First-principles data

| Formula | Space group | Functional | Calculated band gap [eV] |
|---|---|---|---|
| TaNb2Mo3 | I4/mmm | r²SCAN | 0.00 |